Computed values

Q: What does PBEsol give for CoCuBe4 [F-43m]?
A: The mass per unit volume is 5.23 g cm⁻³, the ΔE vs. competing phases is 74 meV/atom and the DOS(E_F) is 0.70 per eV per atom.

Task: estimate the r2SCAN+U result for Cd₃MnO₄ [I4/mmm].
Answer: min(E_non-FM) − E_FM -19 meV per magnetic atom

Q: What does r2SCAN give for DyTaN2 [P63/mmc]?
A: The mass per unit volume is 12.81 g cm⁻³, the ΔE vs. competing phases is 9 meV/atom and the DOS(E_F) is 0.03 per eV per atom.

Q: What does HSE06 give for GeP₂Pt₂S [Pc] (temperature: 300)?
A: The lattice thermal conductivity along the c axis at 300 K (BTE, HSE06) is 46.42 W m-1 K-1.